Simulation summary

r²SCAN gives tetragonal ScZrTi₂As₂(001) (I4mm) (Sc termination above As) a workfunction of 2.42 eV.
r2SCAN+rVV10 gives tetragonal Ba₂As(001) (I4/mmm) (Ba termination above As) a workfunction of 1.73 eV.
r²SCAN predicts that tetragonal Ta₃Ga₂(100) (P4/mbm) (Ta termination above Ga) has a workfunction of 3.67 eV.
r²SCAN gives the (110) surface of W3P (I-42m) (ending in W over 2 W) a workfunction of 4.18 eV.
r²SCAN predicts that tetragonal Cu₇Ag(100) (P4/mmm) (Cu₃Ag termination above 4 Cu) has a workfunction of 4.37 eV.
r²SCAN gives the (110) surface of Ba4YCo3O12 (C2/m) (ending in Y over Ba) a workfunction of 1.74 eV.
r²SCAN gives MgCu2-type ScFe₂(100) (half a layer of Fe termination above Sc) a workfunction of 3.55 eV.
r²SCAN gives orthorhombic Zr₃InN(010) (Cmcm) (half a layer of In termination above 2 Zr) a workfunction of 4.75 eV.
r²SCAN predicts that the (103) surface of CaIr2Ge2 (I4/mmm) (ending in Ir over Ge) has a workfunction of 4.25 eV.
r²SCAN predicts that orthorhombic V₅Ge(010) (Cmmm) (V termination above V and V) has a workfunction of 4.79 eV.
r²SCAN predicts that the (011) surface of CaPd5P2 (Immm) (ending in Pd over P) has a workfunction of 4.50 eV.
r²SCAN predicts that rhombohedral Ag₆SbF₁₂(0001) (R3̄) (3 F termination above 3 F and 3 Ag) has a workfunction of 6.18 eV.
r²SCAN predicts that the (11-21) surface of epsilon-Fe2N (P-31m) (ending in half a plane of N over 3 Fe) has a workfunction of 4.52 eV.
r²SCAN gives the (210) surface of CoS2 (Pa-3) (ending in Co over S) a workfunction of 5.40 eV.
r²SCAN predicts that tetragonal BaIrZnGa₂(101) (P4/mmm) (ZnGa termination above BaIrGa) has a workfunction of 3.71 eV.
r²SCAN gives the (100) surface of Ni2HfGa (Fm-3m) (ending in half a plane of Ni over HfGa) a workfunction of 4.30 eV.